Computed values

Calculations on Ru substituting for Cu (Ru<sub>Cu</sub>) in B1 Cu1 S2 [I-42d, no. 122] (substitution level 1/10) with r²SCAN yield a total spin moment m<sub>s</sub> of the cell of 1 μ_B and a maximum local spin moment of 0.613 μ_B.